Task: estimate the RPBE at r2SCAN's lattice result for Ag substituting for Zn adjacent to Na substituting for Zn in ZnO (charge state -1, Cs symmetry).
Answer: mean distance from Na to 4 O neighbours (for the defect's Na) 2.174 Å